Calculated properties

| Compound | Case | Method | Remark | Result |
|---|---|---|---|---|
| NbBr5 adsorbed on Si-terminated NbSi2(10-12) precovered with 9.8 H per nm² | 1.53 nm² cell | r2SCAN+rVV10//rev-vdW-DF2 | the same calculation in rev-vdW-DF2 missed its lab check on clean surfaces; the surface itself rearranges; the layer rearranges into a higher form than its reference, and a lower one may exist; it may split as it lands; an adsorbed state may be short-lived | ΔE$_{ads}$ relative to the clean surface (positive = weaker adsorption) 1.47 eV |
| amorphous In-Ga-Zn oxide (In:Ga:Zn = 1:4:1) | O atom (bonded to 1 In, 1 Ga and 1 Zn; 2.82 Å from the defect) at an O vacancy holding one H (charge +1; as H on metal; the missing O was bonded to 3 Ga; nearest metals Ga at 1.8 Å, Ga at 2.0 Å, Ga at 2.5 Å, Ga at 3.4 Å and In at 3.6 Å) | r²SCAN | not checked against measurements; a learned potential made the glass; without the cell's charged background, about 0.2 eV higher per unit of positive charge; with the core hole its sign may differ | initial-state ΔBE(O 1s) vs. the O mean in the defect-free film -0.21 eV; initial-state contribution to the O 1s binding energy shift, referenced to the same atom with no defect present 0.32 eV |
| amorphous In-Ga oxide (In:Ga = 3:1) | O atom (bonded to 2 In and 1 Ga; 3.25 Å from the defect) at interstitial H (charge -1; as a hydroxyl; nearest metals Ga at 2.3 Å, In at 2.4 Å, Ga at 2.6 Å, In at 2.6 Å and In at 3.4 Å) | HSE06 on r2SCAN geometries | such values missed their lab check; a learned potential made the glass; it may ionize in a larger cell; metals trap two of the electrons, and in HSE06 such forms are almost never as stable as charge +1 | ¹⁷O quadrupole coupling C_Q (eQV_zz/h) 5.51 MHz |
| near-interface V_Ga for SiO$_2$ on polar-face GaN | 3.3 Å into the GaN from interface 1, the Ga face, (0001), of GaN against SiO2, at a site bonded to 4 N | HSE06 | one site in one model; this method missed its lab check; includes rebonding | vertical transition level relative to the valence band maximum of GaN, q = 0 → -1 1.85 eV; lattice relaxation energy following the vertical 0 → -1 transition 0.75 eV; vertical transition level relative to the valence band maximum of GaN, q = -1 → 0 0.42 eV; lattice relaxation energy following the vertical -1 → 0 transition 0.68 eV; configuration coordinate displacement ΔQ for the 0/-1 transition 8.9 amu^½ Å |
| hydroxylated α-Al2O3(0001), with 15.3 bridging OH per nm² | C atom (in a molecule with no bond to the surface; bonded to 2 H, C and S) of intact adsorbed HexSH, coverage 0.73 per nm² | r2SCAN+rVV10 | - | d_C-H 1.09 angstrom; bond distance R(C–C) 1.53 angstrom; d_C-S 1.83 angstrom; height above the topmost non-hydrogen atom of the adsorbate-free surface 3.2 angstrom |
| AlN(10$\bar{1}$0) with one NH$_2$ on each surface Al atom and one H on each surface N atom | surface N atom (bonded to 2 H and Al, and to W of the adsorbate; donating an H bond to N; 0.2 Å above the adsorbate-free surface's top heavy atom) beside reacted WF6 (split into F5H2NW (with NH2 from the slab, on N) and F (on Al)), coverage 1.08 per nm² | HSE06 ΔSCF on r2SCAN+rVV10 geometries | its lab check passed, but had no case like this; other products may be lower | binding energy E$_b$ of the nitrogen 1s level with respect to the vacuum level of the surface without adsorbates (calibrated to one measured line) 402.67 eV; XPS chemical shift of N 1s from the substrate component 1.73 eV |
| a bilayer of MoSiGeN4 (N-Ge-N-Mo-N-Si-N from the bottom) on MoSiGeN4 (N-Si-N-Mo-N-Ge-N from the bottom) with its upper layer shifted 7/12 of the cell's long diagonal from AbBcBbA AcCbCcA stacking | sites lettered from the bottom, anions in capitals, AbBcBbA BaAcAaB is at 1/3 | r2SCAN+rVV10 | not checked against measurements | E$_{rel}$ (reference: AbBcBbA BaAcAaB stacking) 39.59 meV per unit cell; d$_{int}$ (distance between the layers' facing atomic planes) 2.955 angstrom |
| m-zirconia | complex of a vacant oxygen site and a titanium atom occupying a zirconium lattice site, charge +1, spin 1/2, on the O site with 3 Zr at a mean 2.09 Å, about C1 symmetry, nucleus: Zr with 6 O at 2.00 to 2.25 Å, 3.59 Å from the atom with the most spin | r2SCAN on HSE06 geometries | hardly checked against measurements for such a metal; the isotropic part lacks core polarization; in a test radical the isotropic part was over 25% off the all-electron value | ⁹¹Zr anisotropic hyperfine coupling constant b (A∥ = a + 2b) -1.44 MHz |
| CH3CH2I adsorbed on Mo(110) precovered with 3.6 PF3 per nm² | 1.12 nm² cell | rev-vdW-DF2 | - | adsorbate net charge from Bader charge analysis 0.04 e; ΔΦ (after minus before adsorption) -0.51 eV; maximum harmonic vibrational wavenumber of the adsorbate 3094 cm^-1 |
| clean (110) surface of In$_{0.5}$Ga$_{0.5}$As | F atom (bonded to C; one of 6 alike) of intact adsorbed hexafluoroacetylacetone (enol), coverage 0.69 per nm² | r2SCAN ΔSCF on r2SCAN+rVV10 geometries | not checked against measurements; the alloy is an ordered stand-in | ΔE$_B$(F 1s) vs. F bonded to C in gas-phase Hhfac, mean of 6 alike atoms -1.88 eV; initial-state part of the F 1s shift (relative to F bonded to C in gaseous Hhfac, a mean over 6 such atoms) -0.46 eV; final-state (screening) part of the F 1s shift (relative to F bonded to C in gaseous Hhfac, a mean over 6 such atoms) -1.42 eV |
| single Ge adatom on clean NiAl(110) | - | transition-state theory on rev-vdW-DF2 with r2SCAN+rVV10's prefactor | the same calculation in r2SCAN+rVV10 missed its lab check on barriers | per-path rate constant for hopping in the direction with the second-lowest barrier at 25 °C 1200 s⁻¹; per-path rate constant for hopping in the direction with the second-lowest barrier at 100 °C 87000 s⁻¹; per-path rate constant for hopping in the direction with the second-lowest barrier at 250 °C 1.1e+07 s⁻¹; per-path rate constant for hopping in the direction with the second-lowest barrier at 400 °C 1.7e+08 s⁻¹ |
| a shorted capacitor of polar (Pca21) Hf0.5Zr0.5O2 (001) between TiC(110) electrodes | 8 cation planes thick, ordered alloy, rock-salt TiC strained to fit the film, single domain, polarization counted from cubic fluorite | PBEsol on r2SCAN+rVV10 geometries | not checked against measurements; an electrode reconstructed; an interface reacted | electric field in the film perpendicular to the interfaces (positive in the polarisation direction) -2.8 MV/cm |
| a bilayer of SnSSe (S-Sn-Se from the bottom) on PtSe2 midway between AbC AcB and AbC BaC stacking | sites lettered from the bottom, anions in capitals, strained to a common lattice | LDA | not checked against measurements; rough, as the gap is nearly or fully closed | E − E(AbC AcB) 14.82 meV per unit cell; d$_{int}$ (distance between the layers' facing atomic planes) 2.869 angstrom; electrostatic potential step Δφ across the slab (vacuum above minus below) 269.9 mV |
| reaction HfCpN* → Hf(Cp)* + N* on Hf/N-terminated HfN(100) | - | rev-vdW-DF2 | - | d$_{TS}$(Hf-N), breaking bond 3.11 angstrom; absolute value of the transition-state imaginary frequency, frozen slab 10 cm^-1; net Bader charge of the adsorbate at the transition state -0.89 e; zero-point energy correction to the forward activation energy 0.00 eV |
| amorphous indium gallium zinc oxide with an atomic ratio of In:Ga:Zn = 3:2:1 | Ga atom (with a share of the trapped electrons; neighbours O at 1.87, 1.93, 1.98 and 2.24 Å; nearest metal In at 2.58 Å; 1.64 Å from the defect) at an O vacancy (charge 0; the missing O was bonded to 1 In, 2 Ga and 1 Zn; nearest metals In at 1.6 Å, Ga at 1.6 Å, Ga at 2.7 Å, Zn at 3.1 Å and Ga at 3.2 Å) | r2SCAN ΔSCF | not checked against measurements; a learned potential made the glass; the structure isn't a minimum in HSE06 | E$_B$(Ga 2p) − ⟨E$_B$(Ga 2p, defect-free film)⟩ -0.66 eV |
| Mg/1T-HfS$_2$ monolayer (single adatom) | unreacted with the surface | r2SCAN+rVV10 | this method missed its lab check | binding energy relative to the free atom (positive = bound) 1.52 eV |